DFT results

We ran r2SCAN on a Zn atom (with a share of the trapped electrons; neighbours O at 1.98, 2.05 and 2.07 Å; nearest metal In at 2.57 Å; 2.03 Å from the defect) at an O vacancy (charge 0; the missing O was bonded to 3 In and 1 Zn; nearest metals In at 1.7 Å, Zn at 2.0 Å, In at 2.5 Å, In at 2.9 Å and In at 2.9 Å) in InGaZnO₄ in a low-density amorphous state at 5.53 g/cm³ (remark: a learned potential made the glass) and found that its excess s-electron population in the atomic sphere over that of the same atom in the absence of the defect is 0.08.
When an In atom (with a share of the trapped electrons; neighbours O at 2.08, 2.10 and 2.15 Å; nearest metal In at 2.86 Å; 1.48 Å from the defect) at an O vacancy (charge 0; the missing O was bonded to 3 In; nearest metals In at 1.5 Å, In at 1.9 Å, In at 2.9 Å, In at 3.5 Å and In at 3.7 Å) in amorphous In-Ga-Zn-O (In:Ga:Zn = 4:1:1) is calculated with r2SCAN (remark: a learned potential made the glass; the structure isn't a minimum in HSE06), the excess s-electron population in the atomic sphere over that of the same atom in the absence of the defect is 0.12.
When an In atom (with a share of the trapped electrons; neighbours O at 2.09, 2.17, 2.31, 2.42 and 2.45 Å; nearest metal In at 3.03 Å; 1.65 Å from the defect) at an O vacancy (charge 0; the missing O was bonded to 2 In and 1 Ga; nearest metals In at 1.5 Å, In at 1.6 Å, Ga at 2.9 Å, Ga at 3.1 Å and In at 3.4 Å) in amorphous In-Ga-Zn oxide (In:Ga:Zn = 3:1:2) is calculated with r2SCAN (remark: a learned potential made the glass; it may ionize in a larger cell; includes a lasting rearrangement of the glass), the excess s-electron population in the atomic sphere over that of the same atom in the absence of the defect is 0.07.
We ran r2SCAN on a Zn atom (with a share of the trapped electrons; neighbours O at 1.93, 1.95 and 2.08 Å; nearest metal Ga at 2.53 Å; 1.68 Å from the defect) at an O vacancy (charge 0; the missing O was bonded to 1 In, 1 Ga and 1 Zn; nearest metals Ga at 1.6 Å, Zn at 1.7 Å, In at 2.3 Å, In at 3.0 Å and Zn at 3.1 Å) in amorphous In-Ga-Zn-O (In:Ga:Zn = 4:2:3) (remark: a learned potential made the glass) and found that its excess s-electron population in the atomic sphere over that of the same atom in the absence of the defect is 0.05.
When an In atom (with a share of the trapped electrons; neighbours O at 2.13, 2.15 and 2.36 Å; nearest metal Ga at 2.79 Å; 1.96 Å from the defect) at an O vacancy holding one H (charge -1; as H on metal; the missing O was bonded to 2 In and 1 Ga; nearest metals Ga at 1.5 Å, In at 2.0 Å, In at 2.4 Å, Ga at 3.0 Å and Ga at 3.4 Å) in a-InGaO (In:Ga = 1:2) is calculated with r2SCAN (remark: a learned potential made the glass; metals trap two of the electrons, and in HSE06 such forms are almost never as stable as charge +1), the excess s-electron population in the atomic sphere over that of the same atom in the absence of the defect is 0.21.
When a Zn atom (with a share of the trapped electrons; neighbours O at 1.97, 1.97 and 2.01 Å; nearest metal Zn at 2.51 Å; 5.08 Å from the defect) at an O vacancy holding one H (charge -1; as H on metal; the missing O was bonded to 4 Zn; nearest metals Zn at 1.8 Å, Zn at 1.8 Å, Zn at 2.2 Å, Zn at 2.7 Å and Zn at 3.3 Å) in a-GaZnO (Ga:Zn = 1:5) is calculated with r2SCAN (remark: a learned potential made the glass; metals trap two of the electrons, and in HSE06 such forms are almost never as stable as charge +1), the excess s-electron population in the atomic sphere over that of the same atom in the absence of the defect is 0.05.
When a Ga atom (with a share of the trapped electrons; neighbours O at 1.86, 1.92 and 1.95 Å; nearest metal Zn at 2.41 Å; 3.28 Å from the defect) at interstitial H (charge -1; as a hydroxyl; nearest metals Zn at 2.3 Å, Zn at 2.3 Å, Ga at 2.5 Å, Ga at 2.8 Å and In at 3.0 Å) in amorphous In-Ga-Zn oxide (In:Ga:Zn = 1:1:2) is calculated with r2SCAN (remark: a learned potential made the glass; metals trap two of the electrons, and in HSE06 such forms are almost never as stable as charge +1), the excess s-electron population in the atomic sphere over that of the same atom in the absence of the defect is 0.09.
We ran r2SCAN on a Ga atom (with a share of the trapped electrons; neighbours O at 1.87, 1.87 and 1.91 Å; nearest metal In at 2.67 Å; 1.76 Å from the defect) at an O vacancy (charge 0; the missing O was bonded to 1 In, 2 Ga and 1 Zn; nearest metals In at 1.4 Å, Ga at 1.8 Å, Zn at 2.5 Å, Ga at 2.5 Å and Ga at 3.5 Å) in amorphous In-Ga-Zn oxide (In:Ga:Zn = 1:2:1) (remark: a learned potential made the glass) and found that its excess s-electron population in the atomic sphere over that of the same atom in the absence of the defect is 0.08.
When a Ga atom (with a share of the trapped electrons; neighbours O at 1.89, 1.93 and 1.98 Å; nearest metal Ga at 2.59 Å; 1.46 Å from the defect) at an O vacancy (charge 0; the missing O was bonded to 1 In and 2 Ga; nearest metals Ga at 1.5 Å, Ga at 1.5 Å, In at 2.3 Å, Ga at 2.7 Å and Ga at 3.5 Å) in amorphous In-Ga-Zn-O (In:Ga:Zn = 2:3:1) is calculated with r2SCAN (remark: a learned potential made the glass), the excess s-electron population in the atomic sphere over that of the same atom in the absence of the defect is 0.11.
When a Ga atom (with a share of the trapped electrons; neighbours O at 1.84, 1.96 and 2.03 Å; nearest metal Zn at 2.53 Å; 1.61 Å from the defect) at an O vacancy (charge 0; the missing O was bonded to 1 In, 1 Ga and 1 Zn; nearest metals Zn at 1.5 Å, Ga at 1.6 Å, In at 2.5 Å, Ga at 3.1 Å and Ga at 3.1 Å) in amorphous In-Ga-Zn-O (In:Ga:Zn = 1:3:2) is calculated with r2SCAN (remark: a learned potential made the glass), the excess s-electron population in the atomic sphere over that of the same atom in the absence of the defect is 0.13.
We ran r2SCAN on a Ga atom (with a share of the trapped electrons; neighbours O at 1.81, 1.84, 1.85 and 1.85 Å; nearest metal Ga at 2.80 Å; 2.34 Å from the defect) at an O vacancy (charge 0; the missing O was bonded to 2 Ga and 2 Zn; nearest metals Zn at 1.6 Å, Ga at 1.6 Å, Zn at 2.2 Å, Ga at 2.3 Å and Ga at 3.2 Å) in a-GaZnO (Ga:Zn = 5:1) (remark: a learned potential made the glass) and found that its excess s-electron population in the atomic sphere over that of the same atom in the absence of the defect is 0.05.
We ran r2SCAN on a Ga atom (with a share of the trapped electrons; neighbours O at 1.86, 1.91 and 1.96 Å; nearest metal In at 3.05 Å; 1.78 Å from the defect) at an O vacancy (charge 0; the missing O was bonded to 1 In and 2 Ga; nearest metals In at 1.7 Å, Ga at 1.8 Å, Ga at 2.5 Å, Ga at 3.3 Å and In at 3.4 Å) in a-InGaO (In:Ga = 2:1) (remark: a learned potential made the glass; includes a lasting rearrangement of the glass) and found that its excess s-electron population in the atomic sphere over that of the same atom in the absence of the defect is 0.10.
When a Ga atom (with a share of the trapped electrons; neighbours O at 1.89, 1.97 and 1.99 Å; nearest metal Zn at 2.37 Å; 2.51 Å from the defect) at interstitial H (charge -1; as a hydroxyl; nearest metals Ga at 2.4 Å, Ga at 2.4 Å, Ga at 2.4 Å, Ga at 2.5 Å and Ga at 2.8 Å) in amorphous In-Ga-Zn-O (In:Ga:Zn = 1:4:1) is calculated with r2SCAN (remark: a learned potential made the glass; it may ionize in a larger cell; metals trap two of the electrons, and in HSE06 such forms are almost never as stable as charge +1), the excess s-electron population in the atomic sphere over that of the same atom in the absence of the defect is 0.16.
We ran r2SCAN on a Ga atom (with a share of the trapped electrons; neighbours O at 1.82, 2.00 and 2.01 Å; H at 2.18 Å; nearest metal Ga at 2.46 Å; 1.61 Å from the defect) at an O vacancy holding one H (charge -1; as H on metal; the missing O was bonded to 2 Ga and 1 Zn; nearest metals Ga at 1.6 Å, Ga at 1.7 Å, Zn at 2.1 Å, Zn at 2.6 Å and Zn at 3.5 Å) in a-GaZnO (Ga:Zn = 1:2) (remark: a learned potential made the glass; metals trap two of the electrons, and in HSE06 such forms are almost never as stable as charge +1) and found that its excess s-electron population in the atomic sphere over that of the same atom in the absence of the defect is 0.10.
We ran r2SCAN on an In atom (with a share of the trapped electrons; neighbours O at 2.12, 2.16, 2.20 and 2.24 Å; nearest metal In at 2.87 Å; 2.98 Å from the defect) at interstitial H (charge -1; as a hydroxyl; nearest metals In at 2.7 Å, In at 2.7 Å, Ga at 2.9 Å, In at 3.0 Å and In at 3.0 Å) in amorphous In-Ga oxide (In:Ga = 1:1) (remark: a learned potential made the glass; metals trap two of the electrons, and in HSE06 such forms are almost never as stable as charge +1) and found that its excess s-electron population in the atomic sphere over that of the same atom in the absence of the defect is 0.10.
We ran r2SCAN on an In atom (with a share of the trapped electrons; neighbours O at 2.06, 2.14, 2.20 and 2.28 Å; nearest metal In at 2.74 Å; 3.97 Å from the defect) at interstitial H (charge -1; as a hydroxyl; nearest metals In at 2.6 Å, Ga at 2.7 Å, In at 2.8 Å, In at 2.9 Å and In at 2.9 Å) in amorphous In-Ga-Zn oxide (In:Ga:Zn = 2:2:1) (remark: a learned potential made the glass; the structure isn't a minimum in HSE06; metals trap two of the electrons, and in HSE06 such forms are almost never as stable as charge +1; includes a lasting rearrangement of the glass) and found that its excess s-electron population in the atomic sphere over that of the same atom in the absence of the defect is 0.08.
We ran r2SCAN on an In atom (with a share of the trapped electrons; neighbours O at 2.06, 2.24 and 2.25 Å; nearest metal In at 2.89 Å; 4.09 Å from the defect) at interstitial H (charge -1; as a hydroxyl; nearest metals Zn at 2.3 Å, Zn at 2.5 Å, In at 2.5 Å, In at 2.8 Å and Ga at 3.0 Å) in amorphous In-Ga-Zn-O (In:Ga:Zn = 3:1:1) (remark: a learned potential made the glass; metals trap two of the electrons, and in HSE06 such forms are almost never as stable as charge +1; includes a lasting rearrangement of the glass) and found that its excess s-electron population in the atomic sphere over that of the same atom in the absence of the defect is 0.23.
We ran r2SCAN on an In atom (with a share of the trapped electrons; neighbours O at 2.16, 2.19 and 2.21 Å; nearest metal Zn at 2.64 Å; 3.49 Å from the defect) at interstitial H (charge -1; as a hydroxyl; nearest metals Zn at 2.4 Å, Zn at 2.5 Å, Zn at 2.5 Å, Ga at 2.7 Å and In at 2.8 Å) in amorphous In-Ga-Zn oxide (In:Ga:Zn = 5:1:6) (remark: a learned potential made the glass; it may ionize in a larger cell; metals trap two of the electrons, and in HSE06 such forms are almost never as stable as charge +1; includes a lasting rearrangement of the glass) and found that its excess s-electron population in the atomic sphere over that of the same atom in the absence of the defect is 0.25.
When an In atom (with a share of the trapped electrons; neighbours O at 2.13, 2.13, 2.27, 2.48 and 2.59 Å; nearest metal Zn at 2.86 Å; 4.5 Å from the defect) at interstitial H (charge -1; as a hydroxyl; nearest metals Zn at 2.4 Å, Ga at 2.5 Å, Ga at 2.6 Å, In at 2.8 Å and Ga at 2.8 Å) in amorphous In-Ga-Zn-O (In:Ga:Zn = 2:1:2) is calculated with r2SCAN (remark: a learned potential made the glass; the structure isn't a minimum in HSE06; it may ionize in a larger cell; metals trap two of the electrons, and in HSE06 such forms are almost never as stable as charge +1; includes a lasting rearrangement of the glass), the excess s-electron population in the atomic sphere over that of the same atom in the absence of the defect is 0.12.
When an In atom (with a share of the trapped electrons; neighbours O at 2.07, 2.22, 2.23 and 2.27 Å; nearest metal Zn at 2.80 Å; 3.29 Å from the defect) at interstitial H (charge -1; as a hydroxyl; nearest metals In at 2.6 Å, In at 2.7 Å, In at 2.7 Å, Zn at 2.9 Å and Zn at 3.1 Å) in amorphous In-Zn oxide (In:Zn = 1:1) is calculated with r2SCAN (remark: a learned potential made the glass; metals trap two of the electrons, and in HSE06 such forms are almost never as stable as charge +1; includes a lasting rearrangement of the glass), the excess s-electron population in the atomic sphere over that of the same atom in the absence of the defect is 0.07.
When an In atom (with a share of the trapped electrons; neighbours O at 2.08, 2.11 and 2.12 Å; nearest metal In at 2.76 Å; 3.77 Å from the defect) at interstitial H (charge -1; as a hydroxyl; nearest metals Zn at 2.4 Å, Zn at 2.4 Å, Ga at 3.1 Å, In at 3.4 Å and Ga at 3.4 Å) in amorphous In-Ga-Zn-O (In:Ga:Zn = 1:1:4) is calculated with r2SCAN (remark: a learned potential made the glass; metals trap two of the electrons, and in HSE06 such forms are almost never as stable as charge +1), the excess s-electron population in the atomic sphere over that of the same atom in the absence of the defect is 0.11.
When an In atom (with a share of the trapped electrons; neighbours O at 2.08, 2.20 and 2.32 Å; nearest metal Zn at 2.61 Å; 1.65 Å from the defect) at an O vacancy (charge 0; the missing O was bonded to 2 In and 2 Zn; nearest metals Zn at 1.6 Å, In at 1.7 Å, In at 2.4 Å, Zn at 2.4 Å and Zn at 3.7 Å) in amorphous In-Ga-Zn-O (In:Ga:Zn = 2:1:3) is calculated with r2SCAN (remark: a learned potential made the glass), the excess s-electron population in the atomic sphere over that of the same atom in the absence of the defect is 0.17.
When a Ga atom (with a share of the trapped electrons; neighbours O at 1.82, 1.90 and 1.92 Å; nearest metal Ga at 2.36 Å; 2.64 Å from the defect) at an O vacancy (charge 0; the missing O was bonded to 1 Ga and 3 Zn; nearest metals Zn at 2.1 Å, Zn at 2.1 Å, Zn at 2.5 Å, Ga at 2.6 Å and Ga at 3.1 Å) in amorphous In-Ga-Zn oxide (In:Ga:Zn = 1:3:6) is calculated with r2SCAN (remark: a learned potential made the glass), the excess s-electron population in the atomic sphere over that of the same atom in the absence of the defect is 0.08.
When a Ga atom (with a share of the trapped electrons; neighbours O at 1.91, 1.94 and 2.02 Å; nearest metal In at 2.91 Å; 1.58 Å from the defect) at an O vacancy (charge 0; the missing O was bonded to 2 In and 1 Ga; nearest metals Ga at 1.6 Å, In at 2.2 Å, In at 2.6 Å, Ga at 3.0 Å and In at 3.6 Å) in a-InGaO (In:Ga = 3:1) is calculated with r2SCAN (remark: a learned potential made the glass), the excess s-electron population in the atomic sphere over that of the same atom in the absence of the defect is 0.12.